Calculated properties

When NaSrAlH6 [F-43m] is calculated with LDA, the orientationally averaged electronic relative permittivity ε<sub>r</sub>,∞ is 4.135, the zero-frequency electronic refractive index (directional average) is 2.033 and the birefringence (n<sub>e</sub> − n<sub>o</sub>) is 0.000.
When tetragonal Pd<sub>2</sub>Cu<sub>2</sub>Sn [No. 107] (lattice parameters set to Au<sub>2</sub>Cu<sub>2</sub>Sn values) is calculated with HSE06 (remark: without LO-TO splitting), the highest Γ-point phonon frequency is 150 cm-1.
When orthorhombic AgHg<sub>2</sub>BSe<sub>4</sub> [No. 31] is calculated with PBEsol, the E<sub>f</sub> is -0.14 eV/atom.
We ran PBEsol+D3 on cubic Rb<sub>2</sub>SBr<sub>6</sub> [No. 225] and found that its electron effective mass is 0.28 m0.